ordered In0.5Ga0.5P in P3m1, no. 156, (11-20) slab, 4.0 Å film
functional: HSE06@PBE
electron affinity: 3.53 eV

monoclinic zirconium dioxide in P21/c, no. 14, (010) slab, 10.4 Å film
functional: PBEsol
electron affinity: 1.50 eV
measured: ZrO2 (phase not stated): electron affinity 2.4 eV

MgSiN2 (magnesium silicon nitride) in R-3m, no. 166, (11-20) slab, 5.7 Å film
functional: LDA
electron affinity: 2.74 eV

HfSiO4 (hafnium silicate) in I41/amd, no. 141, (110) slab, 7.0 Å film
functional: LDA
electron affinity: 4.10 eV

wurtzite aluminum antimonide, (11-20) slab, 10.9 Å film
functional: PBEsol
electron affinity: 3.94 eV
measured: AlSb (zincblende, F-43m): electron affinity 3.65 eV

ordered Ga0.5Al0.5Sb in R3m, no. 160, (11-20) slab, 8.6 Å film
functional: LDA
electron affinity: 4.31 eV

wurtzite CuCl in P63mc, (10-10) surface, 13.2 Å film
functional: PBE
remark: doubtful: the cells may differ in a second way, such as a distortion that only some of them made, so their differences needn't come from the stated change
electron affinity: 4.25 eV

W2MoS5Se, neutral antisite S on the W sublattice (S_W) (next to 5 S and 1 Se) in a sheet, 27-atom cell
functional: HSE06@PBE
remark: doubtful
electron affinity: 4.69 eV

wurtzite CdTe in P63mc, (11-20) surface, 9.2 Å film
functional: PBEsol
electron affinity: 3.76 eV
measured: CdTe (F-43m): electron affinity 4.28 eV (p-type)

Si2GeN4 in P21/m, no. 11, (010) slab, 5.9 Å film
functional: LDA
electron affinity: 4.76 eV

thortveitite-type yttrium pyrosilicate, (110) slab, 5.4 Å film
functional: HSE06@PBE
electron affinity: 2.01 eV

H2NiO2 in P-3m1, sheet, 2 layers
functional: LDA
electron affinity: 1.18 eV

InGaAlP3 in P3m1, no. 156, (11-20) slab, 6.0 Å film
functional: PBEsol
electron affinity: 4.84 eV

WSSe in R3m, no. 160, nanosheet, 4 layers
functional: PBE+D3(BJ)
remark: doubtful
electron affinity: 5.53 eV

ordered In0.5Al0.375Ga0.125Se0.5Te0.5, nanosheet
functional: WC
remark: doubtful
electron affinity: 4.60 eV

SnCdSeTe in R3m, no. 160, (11-20) slab, 8.5 Å film
functional: r2SCAN
electron affinity: 3.81 eV

KTlCl2 in P-3m1, no. 164, (10-10) slab, 15.0 Å film
functional: PBE+D4
electron affinity: 2.37 eV

InGaAlAs3 in Imm2, no. 44, (010) slab, 8.2 Å film
functional: WC
electron affinity: 3.92 eV

argutite (germania), (110) slab, 12.5 Å film
functional: HSE06@PBE
electron affinity: 6.20 eV

hexagonal gallium telluride in P63/mmc, no. 194, nanosheet, 1 layer
functional: PBE+D3(BJ)
electron affinity: 3.80 eV

PbCd4Se5 in Imm2, no. 44, (100) slab, 6.6 Å film
functional: optB88-vdW
electron affinity: 4.12 eV

ordered Hg0.5Zn0.5S0.5Se0.5 in P3m1, no. 156, (11-20) slab, 6.0 Å film
functional: PBE
electron affinity: 4.07 eV

rock-salt lead telluride in Fm-3m, no. 225, (001) slab, 13.1 Å film
functional: PBE+SOC
electron affinity: 4.04 eV
measured: PbTe (Fm-3m): electron affinity 4.6 eV

GaAs (gallium arsenide), (10-10)-oriented slab, about 10 Å thick, with N for the outermost As
functional: LDA
electron affinity: 4.87 eV

Ga6TeSe5 in Cm, no. 8, nanosheet, 2 layers
functional: PBE+D3(BJ)
remark: doubtful
electron affinity: 3.87 eV

stishovite (silica) in P42/mnm, no. 136, (110) slab, 5.9 Å film
functional: HSE06@PBE
electron affinity: 3.22 eV
measured: SiO2 (amorphous): electron affinity 0.9 eV (300 K, approximate)

InGaSb2 in P3m1, (11-20) surface, 6.8 Å film
functional: r2SCAN
electron affinity: 4.39 eV

CdSiAs2 (cadmium silicon arsenide), (11-20)-oriented slab, about 8 Å thick (on the ordered crystal's own axes), with Sb for the outermost As
functional: PBE+D3(BJ)
electron affinity: 4.42 eV

zinc-blende boron phosphide in F-43m, no. 216, (110) slab, 6.4 Å film
functional: HSE06
electron affinity: 4.84 eV

NaCl-type rubidium hydride, (110) slab, 8.4 Å film
functional: HSE06@PBE
electron affinity: 0.80 eV

Ga3PAs2 in Imm2, no. 44, (100) slab, 3.9 Å film
functional: PBE
electron affinity: 3.49 eV

Sb2Te3 (antimony(III) telluride) in R-3m, no. 166, nanosheet, 3 layers
functional: HSE03
electron affinity: 4.33 eV